{"formula": "bare TiN(100)", "case": "Ga atom (in C2H6Ga; bonded to 2 C, and to N and Ti of the surface) of the adsorbed product of the step GaMe3 → GaMe2* + Me*, coverage 0.86 per nm²", "xc": "r2SCAN+rVV10", "remark": "the program warned about the relaxation's electronic state; the product may have lower forms", "d_Ga-C [Å]": 2.03, "d(Ga–N_surf) [Å]": 2.14, "d(Ga–Ti_surf) [Å]": 2.60, "vertical offset Δz from the highest non-H atom of the pre-adsorption surface [Å]": 2.0}